Simulation summary

Compound, Space group, Functional, Result
monoclinic Ag₂Cs₂PaTe₄, "C2/m, monoclinic", r²SCAN+rVV10, average net Bader charge per Cs atom 0.76 e; average net Bader charge per Ag atom 0.10 e; average net Bader charge per Pa atom 1.92 e; average net Bader charge per Te atom -0.91 e
monoclinic Ni₂ScZn₂, "C2/m, monoclinic", DFT-r2SCAN, average net Bader charge per Sc atom 1.53 e; average net Bader charge per Ni atom -0.61 e; average net Bader charge per Zn atom -0.15 e
Cs2Ce2Se5, Cmce, r²SCAN+rVV10, average net Bader charge per Cs atom 0.77 e; average net Bader charge per Ce atom 1.83 e; average net Bader charge per Se atom -1.04 e
orthorhombic Eu₂In, "Pnma, orthorhombic", DFT-r2SCAN, average net Bader charge per Eu atom 0.98 e; average net Bader charge per In atom -1.96 e
monoclinic CaCdCsI₅, "C2/c, monoclinic", r²SCAN+rVV10, average net Bader charge per Cs atom 0.83 e; average net Bader charge per Ca atom 1.53 e; average net Bader charge per Cd atom 0.84 e; average net Bader charge per I atom -0.64 e
ferroelectric LiNbO3, R3c, DFT-r2SCAN, average net Bader charge per Li atom 0.91 e; average net Bader charge per Nb atom 2.87 e; average net Bader charge per O atom -1.26 e
hexagonal Cu₂SnTi, "P6₃/mmc, hexagonal", DFT-r2SCAN, average net Bader charge per Cu atom -0.59 e; average net Bader charge per Ti atom 1.38 e; average net Bader charge per Sn atom -0.19 e
orthorhombic AlHf₃Zn₃, "Imm2, orthorhombic", DFT-r2SCAN, average net Bader charge per Hf atom 1.06 e; average net Bader charge per Zn atom -1.14 e; average net Bader charge per Al atom 0.26 e